Calculated properties

Compound, Space group, System, Method, Remark, Result
interstitial F in a stack of amorphous SiO2 between Mo(110) electrodes with 1.8 more O per nm², -, "2.8 Å inside the electrode from interface 1, 8.9×10¹³ per cm²", HSE06, one site in one model; includes a wider rearrangement of the stack; not checked against measurements, "ΔE_f at the gate-electrode Fermi level, F2 molecules as reference 1.35 eV"
Ru(0001) slab with an ordered (2×2) overlayer of O adatoms in threefold hcp positions (¼ monolayer), -, "O atom (in O2Ru; bonded to Ru) of reacted RuO4 (split into O2Ru (on Ru) and 2 × O (on Ru)), adsorption density 0.99 nm⁻²", PBEsol ΔSCF on r2SCAN+rVV10 geometries, not checked against measurements; other products may be lower, O 1s XPS chemical shift referenced to O bonded to Ru in the free RuO4 molecule after addition of the adsorbate-free surface's work function -4.42 eV
hcp Mg, P63/mmc, -, r2SCAN + Boltzmann transport with electron-phonon scattering, this method missed its lab check on Hall coefficients for a constant mean free path, "ordinary R_H at 295 K (H ∥ a, low-field limit, negative if electron-like) -0.398 ×10⁻¹⁰ m³/C; weak-field ordinary Hall constant at 295 K for a c-axis field (positive if hole-like) -0.318 ×10⁻¹⁰ m³/C; ordinary R_H at 295 K (low-field limit, directional average, negative if electron-like) -0.371 ×10⁻¹⁰ m³/C; 295 K Hall mobility calculated from directional means (phonon scattering only) 9.2 cm²/Vs"
diamond cubic Si, Fd-3m, "interstitial As, net spin 0 μB at charge +3 and 1 μB at charge +2", r2SCAN + one-dimensional multiphonon theory with HSE06 coupling, "the same atoms are lower as another defect; it has rearranged away from the named sites; one charge is never the lowest (negative U); the carrier changes its orbital on the way; one vibration describes it poorly; from an extrapolated curve; such values missed their lab check badly, and real capture can be far faster", direct MPE hole capture cross section at 300 K (initial charge +2) 8.5e-19 cm²